Compound & System & Functional & Remark & Quadrupole coupling C_Q of ²H [MHz] & Field-gradient asymmetry η \\
\hline
amorphous InGaO_x (In/Ga = 1/2) & H atom (of a hydroxyl; nearest O at 0.976 and 2.57 Å; its O has Ga at 2.10 Å (which has 5 O), In at 2.18 Å (5 O), In at 2.32 Å (6 O)) at interstitial H (charge -1; as a hydroxyl; nearest metals Ga at 2.5 Å, Ga at 2.6 Å, In at 2.6 Å, Ga at 2.8 Å and In at 2.8 Å) & HSE06 on r2SCAN geometries & such values missed their lab check, which had only other elements; a learned potential made the glass; metals trap two of the electrons, and in HSE06 such forms are almost never as stable as charge +1; includes a lasting rearrangement of the glass & 0.272 & 0.05 \\
amorphous In-Ga-Zn-O (In:Ga:Zn = 2:1:1) & H atom (neighbours Ga at 1.79 Å (which has 4 O), Zn at 1.99 Å (3 O), In at 2.07 Å (4 O); nearest O at 2.47 and 2.56 Å; H at 2.28 Å) at an O vacancy holding two H (charge +2; as one H on metal and a hydroxyl; the missing O was bonded to 1 In, 2 Ga and 1 Zn; nearest metals Ga at 1.7 Å, Zn at 2.0 Å, In at 2.2 Å, Ga at 2.9 Å and In at 3.8 Å) & HSE06 on r2SCAN geometries & such values missed their lab check, which had only other elements; a learned potential made the glass & -0.029 & 0.28 \\
amorphous GaZnO_x (Ga/Zn = 1/5) & H atom (neighbours Zn at 1.61 Å (which has 3 O), Zn at 1.71 Å (5 O); nearest O at 2.49 and 2.53 Å) at interstitial H (charge -1; as H on metal; nearest metals Zn at 1.6 Å, Zn at 1.7 Å, Zn at 2.7 Å, Zn at 2.9 Å and Zn at 3.0 Å) & r2SCAN & such values missed their lab check, which had only other elements; a learned potential made the glass; usually not the lowest form at this charge; includes a lasting rearrangement of the glass & 0.082 & 0.19 \\
amorphous In-Ga-Zn oxide (In:Ga:Zn = 5:1:6) & H atom (neighbours Zn at 1.71 Å (which has 3 O), Zn at 1.74 Å (3 O), Zn at 2.03 Å (3 O); nearest O at 2.66 and 2.83 Å) at an O vacancy holding two H (charge +2; as one H on metal and a hydroxyl; the missing O was bonded to 4 Zn; nearest metals Zn at 1.9 Å, Zn at 1.9 Å, Zn at 2.0 Å, Zn at 2.0 Å and Ga at 3.6 Å) & LAK on r2SCAN geometries & such values missed their lab check, which had only other elements; a learned potential made the glass; the sign means little, as η is near 1 & 0.041 & 0.96 \\